Simulation summary

* GeSe, 2D slab, +1.5% biaxial strain in its plane: GGA-PBEsol electron affinity 3.62 eV